DFT results

## tetragonal RaNaSF (space group #129)
DFT-r2SCAN results
ρ_calc: 5.20 g/cc
ΔE vs. competing phases: 40 meV atom⁻¹
cohesive energy E_c: 4.16 eV atom⁻¹

## rhombohedral CrCoLi₂O₄ (space group #166)
r2SCAN+U results
ρ_calc: 4.66 g/cc
ΔE vs. competing phases: 32 meV atom⁻¹